Calculated properties

[LDA] a (110) superlattice of perovskite SrTiO3 and SrHfO3, 3 and 1 cation planes in turn, stress-free (remark: not checked against measurements): E − 0.75 E(perovskite SrTiO3) − 0.25 E(perovskite SrHfO3) = 74.2 meV per formula unit